Simulation summary

| crystal | symmetry | theory | result |
|---|---|---|---|
| rhombohedral K3CO3F | R-3c | r2SCAN | electronic dielectric constant 2.20; lowest zone-centre optical mode frequency 75 1/cm; highest phonon frequency at Γ with the non-analytical term correction 1459 1/cm |
| orthorhombic CuK3Si4 | Ama2 | r2SCAN | enthalpy of formation -0.1 eV/atom |